SiOCH model surface of methylated a-SiO$_{2}$ (2.8 Si-CH$_{3}$/nm², 1.4 OH/nm²), bis(ethylcyclopentadienyl)ruthenium adsorbed on a full inhibitor layer of 1,3-dimethylimidazol-2-ylidene (bound by IMe + H* → C5H9N2*; 0.7 per nm²), supercell area 1.45 nm², p$_{gas}$ = 10 Pa / transition-state theory on rev-vdW-DF2//r²SCAN+rVV10 (remark: not checked against measurements; one patch of a glass that a learned potential made; the slab may have a lower form; with estimated vibrations) / log10 of the equilibrium fractional coverage by the intact molecule, ignoring reactions (250 °C) -7.1
the gas-phase dissociative ionization e⁻ + TiCl2(NMe2) → TiCl(NMe2) + Cl⁺ + 2 e⁻ / ωB97M-V//ωB97X-D3(BJ) (remark: not checked against measurements) / thermochemical threshold energy at 0 K 17.85 eV
barium and tungsten co-doped tetragonal-phase ZrO$_{2}$ (P42/nmc), at 6.25% and 6.25% of cation sites, respectively, fully relaxed, single Zr$_{28}$Ba$_{2}$W$_{2}$O$_{64}$ SQS / r²SCAN+rVV10 (remark: the tetragonal cell is distorted, and is tetragonal only on average) / effective coordination number of Ba 7.9 / mean bond length of Ba 2.560 Å / effective coordination number of Zr 6.5 / mean bond length of Zr 2.147 Å / effective coordination number of W 4.6 / mean bond length of W 1.857 Å
hydroxylated (0001) surface of α-Al$_{2}$O$_{3}$ with a bridging OH coverage of 15.3 per nm², ordered monolayer of the silanetriol C11H26O4Si (O-H* + R-Si(OH)3 → O-Si(OH)2R* + H2O, R = 11-hydroxyundecyl), areal density 3.41 nm⁻², 2-molecule supercell / r²SCAN+rVV10 on rev-vdW-DF2 geometries (remark: this kind of calculation missed its lab check; such changes were mostly too negative; the silanes aren't cross-linked) / change in work function on coating (the step in the vacuum level, with no band bending) 1.82 eV
the intermediate in the aqueous cleavage of the Si-Br bond of SiH2(SiH3)-Br (a cluster model of silicon after a halogen's etch) by water (helped by HF), 3 further explicit waters, etchant at 1 mol/L, associative path; at this point: adduct / ωB97M-V/SMD//B3LYP-D4 / Si-Br Wiberg bond order (bond to the leaving group) 0.30 / intrinsic atomic orbital charge on the central Si 0.70 e / intrinsic atomic orbital charge on the leaving Br -0.67 e / Si-O Wiberg bond order (new bond) 0.48
amorphous HfO$_{2}$ with 6.7 OH/nm², reaction Si(nBu)(OH)3 → C4H11O3Si* + H* (by O-H scission; Si(nBu)(OH)3 = butyltrihydroxysilane), cell footprint 1.19 nm² / optB88-vdW//r²SCAN+rVV10 (remark: r2SCAN+rVV10 missed its lab check on barriers; one patch of a glass that a learned potential made; other bonds change too) / activation barrier (from the adsorbed state) 0.30 eV / transition-state energy (relative to the separated reactants) -1.62 eV
aqueous cleavage of the Si-N bond of SiH-NH at a corner of the cage Si4(NH)6, whose other corners bear H (a cluster model of silicon nitride) by water, neat H₂O, associative path, 3 added explicit H₂O / PBE0-D3(BJ)/SMD//B3LYP-D4 (remark: this method missed its lab check) / Gibbs energy of the reactant complex relative to the separated reactants (25 °C) 0.5 kJ/mol / Gibbs energy of the first transition state relative to the separated reactants (Si-O forms and H transfer, 25 °C) 76.1 kJ/mol / Gibbs energy of the intermediate relative to the separated reactants (adduct, 25 °C) 28.1 kJ/mol / Gibbs energy of the second transition state relative to the separated reactants (Si-N breaks, 25 °C) 29.4 kJ/mol / Gibbs energy of the product complex relative to the separated reactants (25 °C) -98.4 kJ/mol
AsH$_{3}$ adsorption on Si$_{0.5}$Ge$_{0.5}$(100), each dimer OH-terminated at Si and H-terminated at Ge, in an alternating (zigzag) arrangement along the row, 0.82 intact molecules per nm² / r²SCAN+rVV10 (remark: one random arrangement of the alloy) / net Bader charge on the adsorbate 0.02 e / vacuum level shift on adsorption 0.04 eV
gaseous AlH2(OEt)⁻, doublet, anion of: ethoxodihydridoaluminium / ωB97X-D3(BJ) / shortest Al-H distance (center to ligand) 1.629 Å / longest Al-H distance (center to ligand) 1.641 Å / Al-O distance 1.778 Å / H-Al-H angle 113 degrees / smallest H-Al-O angle 108 degrees / largest H-Al-O angle 109 degrees
unsupported 3-cation-layer (010) slab cleaved from ferroelectric o-Hf$_{0.5}$Zr$_{0.5}$O$_{2}$ (Pca21), polarization along the c axis, alternating Hf/Zr layers, bare surfaces / r²SCAN on r²SCAN+rVV10 geometries (remark: not checked against measurements) / energy of the crystal that it was cut from relative to the bulk monoclinic (P21/c) phase 54.6 meV per cation
gas-phase reaction YCl3(CO) → YCl3 + CO / a collision-limit estimate on r²SCAN-D4//PBE0-D3(BJ) (remark: not checked against measurements) / log10 of an upper bound on the high-pressure rate constant in s⁻¹ (200 °C) 9.9 / log10 of an upper bound on the high-pressure rate constant in s⁻¹ (300 °C) 11.1 / log10 of an upper bound on the high-pressure rate constant in s⁻¹ (400 °C) 11.9
Sc-doped wurtzite GaN with Sc on 16.7% of cation sites, confined to alternate (0001) planes, unstrained Ga$_{40}$Sc$_{8}$N$_{48}$ supercell / PBEsol (remark: not checked against measurements) / longitudinal sound speed along c at open circuit 7.51 km/s